Simulation summary

BiInSb6Te12 (P1), neutral tellurium vacancy (VTe) (site 1 of 12), pure-element reservoirs, 40-atom supercell by PBEsol+D3(BJ) (remark: doubtful: it includes the strain energy of another functional's geometry) -> formation energy E_f 1.96 eV